Calculated properties

According to SG4, tetragonal In₃NaAs₂Se₂ [P-4m2] (remark: doubtful: the gap is so narrow that the bands may be inverted) has a hole mass (harmonic mean over directions) of 0.131 m_e.